Relaxed structures from a DFT study of interstitial Au in SiC (P63mc); 4H polytype, on the Si site with 4 C at 1.88 to 1.89 Å

They can include metastable forms, forms that only their symmetry keeps from distorting, and reference structures, such as a clean host or a free molecule. Many lattices were held, and may come from another functional. Learned potentials proposed many of the starting structures, and made any amorphous part.

A supercell with the defect (1 Au, 80 C and 80 Si atoms, charge -1), relaxed in r2SCAN:
161
Lattice="-6.1558 10.6622 0 7.6948 -2.6655 -10.0772 -12.3116 -5.3311 0" pbc="T T T"
Si -4.614 -2.663 -10.062
Si 4.622 -2.665 -10.054
Si -6.152 0.001 -10.076
Si -7.686 2.664 -10.061
Si 5.982 0.107 -10.005
Si 1.549 7.788 -10.003
Au -2.786 -5.168 -9.809
C -6.177 -5.324 -8.164
C -7.692 -2.664 -8.19
C -4.613 -2.67 -8.174
C -1.529 -2.663 -8.181
C 1.544 -2.666 -8.191
C 4.619 -2.666 -8.178
C -9.228 0.002 -8.189
C -6.153 0.001 -8.186
C -3.084 -0.008 -8.199
C -0.004 0.006 -8.191
C 3.068 -0.002 -8.195
C -10.776 2.641 -8.163
C -7.694 2.671 -8.172
C -4.622 2.67 -8.192
C -1.546 2.66 -8.193
C 1.539 2.668 -8.197
C -6.144 5.336 -8.174
C -3.069 5.331 -8.189
C -0.004 5.32 -8.193
C -3.1 -5.348 -7.79
Si 0 -3.554 -7.552
Si -7.69 -0.886 -7.556
Si -4.618 -0.893 -7.552
Si -1.544 -0.896 -7.568
Si 1.532 -0.892 -7.566
Si -6.158 1.778 -7.552
Si -3.09 1.768 -7.573
Si -0.003 1.777 -7.565
Si 3.077 1.777 -7.567
Si -4.616 4.449 -7.555
Si -1.543 4.437 -7.563
Si 1.541 4.443 -7.565
Si -3.083 7.105 -7.554
Si -4.635 -6.231 -7.502
Si -6.149 -3.543 -7.538
Si -3.073 -3.55 -7.498
Si 4.6 -0.889 -7.544
Si -9.22 1.777 -7.537
Si -7.685 4.444 -7.494
Si -0.009 7.092 -7.544
C -7.699 -6.224 -5.664
C -9.227 -3.559 -5.683
C -6.145 -3.558 -5.656
C -10.772 -0.879 -5.682
C -7.694 -0.888 -5.667
C -4.621 -0.887 -5.657
C -1.553 -0.891 -5.683
C 1.54 -0.893 -5.681
C -12.319 1.775 -5.665
C -9.233 1.789 -5.657
C -6.158 1.772 -5.657
C -3.094 1.768 -5.689
C -0.001 1.779 -5.677
C -4.609 4.441 -5.657
C -1.54 4.446 -5.68
C -6.157 7.108 -5.651
C -3.08 7.107 -5.66
C -3.078 -3.518 -5.606
C -10.815 4.418 -5.612
C -7.658 4.426 -5.602
Si -10.759 -2.658 -5.06
Si -0.012 -0.017 -5.083
Si 3.081 -0.005 -5.057
Si -1.563 2.663 -5.085
Si -9.236 5.329 -5.053
Si -0.001 5.334 -5.057
Si -6.165 -5.336 -5.015
Si -7.685 -2.672 -5.049
Si -4.612 -2.656 -5.014
Si -1.54 -2.658 -5.024
Si -9.233 0.011 -5.048
Si -6.156 -0.001 -5.031
Si -3.08 0 -5.042
Si -10.783 2.659 -5.016
Si -7.687 2.664 -5.015
Si -4.62 2.661 -5.042
Si -6.144 5.329 -5.016
Si -3.074 5.329 -5.038
Si -4.618 7.997 -5.038
Si -1.541 7.995 -5.034
C -9.215 -5.344 -3.184
C -7.668 -2.676 -3.183
C -10.728 -2.641 -3.192
C -0.01 -0.065 -3.231
C -12.315 0.018 -3.185
C -9.228 0.025 -3.182
C -3.059 0.01 -3.152
C -4.634 2.663 -3.153
C -1.602 2.684 -3.232
C -4.61 -2.66 -3.133
C -6.154 -0.001 -3.142
C -13.848 2.666 -3.15
C -10.777 2.655 -3.136
C -7.699 2.663 -3.136
C -12.316 5.334 -3.134
C -9.239 5.323 -3.15
C -6.147 5.336 -3.132
C -3.078 5.337 -3.147
C -7.694 7.985 -3.139
C -4.607 7.993 -3.147
Si -10.795 -4.49 -2.625
Si -12.364 -1.777 -2.625
Si -9.186 -1.752 -2.565
Si -1.467 0.927 -2.565
Si -7.701 -4.435 -2.524
Si -6.148 -1.781 -2.509
Si -3.065 -1.766 -2.521
Si -13.844 0.89 -2.518
Si -10.769 0.873 -2.525
Si -7.693 0.892 -2.508
Si -4.604 0.885 -2.525
Si -9.24 3.549 -2.518
Si -15.381 3.557 -2.518
Si -12.311 3.554 -2.515
Si -6.166 3.555 -2.517
Si -3.102 3.557 -2.543
Si -10.77 6.221 -2.517
Si -7.703 6.208 -2.521
Si -4.611 6.223 -2.514
Si -6.158 8.861 -2.537
Si -12.112 -3.441 -0.999
C -8.939 -1.611 -0.777
C -10.822 -4.751 -0.735
C -12.6 -1.67 -0.738
C -6.09 -1.778 -0.618
C -13.848 0.902 -0.619
C -10.768 0.87 -0.629
C -7.659 0.94 -0.617
C -4.593 0.895 -0.625
C -1.485 0.915 -0.613
C -15.374 3.549 -0.618
C -9.25 3.544 -0.624
C -12.313 3.556 -0.623
C -6.178 3.57 -0.625
C -3.184 3.577 -0.637
C -13.858 6.23 -0.627
C -10.77 6.223 -0.621
C -7.715 6.189 -0.625
C -4.617 6.222 -0.621
C -6.181 8.777 -0.633
C -9.2 8.898 -0.621
Si -7.654 -2.64 -0.008
Si -15.397 0.021 -0.001
Si -9.19 0.015 -0.012
Si -6.146 -0.002 -0.004
Si -16.908 2.649 0
Si -10.782 2.65 -0.008
Si -7.701 2.684 -0.001
Si -4.671 2.668 -0.002
Si -12.32 5.338 -0.004
Si -9.25 5.312 -0.002
Si -6.16 5.334 -0.004
Si -7.712 7.945 0
Si -10.744 8.002 0
